PET-MAD-S 1.6 (machine-learned potential) predicts that Na2CdSiSe4 (I-4, #82) has a compression modulus of 27 GPa.
PBEsol predicts that Li2BaSiSTe2Se (Cm) has a compression modulus of 30 GPa.
PBEsol gives Ca2Pd6Sb3 (P-62m) a compression modulus of 90 GPa.
PBEsol gives Sc2Pd9Te (P4/mmm, #123) a compression modulus of 169 GPa.
PET-OMat-S (machine-learned potential) predicts that ZrTi2Pt4Si4 (Imm2, #44) has a compression modulus of 179 GPa.
r2SCAN predicts that ScAl5As5Se (P1, #1) has a compression modulus of 88 GPa.
SevenNet-l3i5 (machine-learned potential) predicts that Li2NiCu9 (P-3m1, #164) has a compression modulus of 117 GPa.
PET-OMat-S (machine-learned potential) predicts that Zr3AlC (Cmcm, #63) has a compression modulus of 121 GPa.
PBEsol predicts that B82-Zr2Al (P63/mmc) has a compression modulus of 110 GPa.
PET-OMat-S (machine-learned potential) gives A15 Nb3Ge a compression modulus of 161 GPa.
r2SCAN predicts that HgGeSe (Pmn21, #31) (remark: doubtful: it relaxed to a cell whose proportions differ from the given one's by over 8%) has a compression modulus of 18 GPa.
MACE-MPA-0 (machine-learned potential) gives Co8Sn (I4/mmm, #139) a compression modulus of 168 GPa.